AlH5K2Na (No. 38); HSE; theoretical VBM–CBM gap 0.90 eV
K2NaSb (F-43m); r2SCAN+rVV10; theoretical VBM–CBM gap 1.41 eV
ordered Na0.5Li0.5FeTe2 (No. 121); HSE; theoretical VBM–CBM gap 1.10 eV
Ag3BiI6 (No. 5); HSE; theoretical VBM–CBM gap 2.75 eV
ScIrPt2 (P4/mmm); r²SCAN; theoretical VBM–CBM gap 0.00 eV
CuRbTe4 (No. 19); HSE; theoretical VBM–CBM gap 0.87 eV
BaPo (F-43m); an optimally tuned hybrid with spin-orbit coupling; theoretical VBM–CBM gap 3.02 eV
CoCuF7Rb (No. 2); r2SCAN+U; theoretical VBM–CBM gap 1.74 eV
ordered NaAsSe1.5S0.5 (No. 1); HSE; theoretical VBM–CBM gap 1.78 eV
Hg (No. 194), ISPIN = 1; r²SCAN; theoretical VBM–CBM gap 0.00 eV; vs expt.: Hg (solid, R-3m): band gap 0 eV (a metal, no gap)
Ge4MgRb2 (No. 216); HSE; theoretical VBM–CBM gap 1.40 eV
Cu3S3Sb (No. 161); HSE; theoretical VBM–CBM gap 1.90 eV; vs expt.: Cu3S3Sb (phase not stated): band gap 1.83 eV (approximate value)